{"formula": "initially clean α-Al₂O₃(1-102) surface after adsorption of 0.8 HBr molecules per nm²", "case": "A = 1.22 nm² per surface cell", "xc": "r2SCAN+rVV10", "remark": "from a provisional projection", "average H–O ICOHP of added H bonded to 1 O [eV]": -8.58, "average H–O ICOBI of added H atoms coordinated to 1 O": 0.69}